| Compound | System | Functional | Remark | Hf Bader charge [e] | Total Bader charge on the ligands [e] | Δz(Hf), outward positive [Å] | Minimum Hf-surface bond length [Å] | N_b(Hf–surface), remaining |
|---|---|---|---|---|---|---|---|---|
| a-HfO2 with 6.7 F/nm² | top Hf atom (originally bonded to 5 F and 1 O) carrying 2 H (the surface has 2 F fewer), 1.19 nm² slab cell | r²SCAN+rVV10 | one patch of a glass that a learned potential made; the surface is metastable, as it has a lower form | 2.64 | -1.17 | -0.12 | 1.97 | 3 |